## wurtzite AlN, complex of beryllium at the aluminum position and carbon at the nitrogen position, charge -1, spin 1/2, about C3v symmetry, nucleus: Al with 4 N at 1.88 to 1.90 Å, 4.32 Å from the atom with the most spin, mean of 6 alike
DFT-HSE06 results
²⁷Al C_Q: 2.18 MHz
EFG asymmetry parameter η: 0.57
spin-up minus spin-down electron count in the atom's Voronoi cell: 0.002 electrons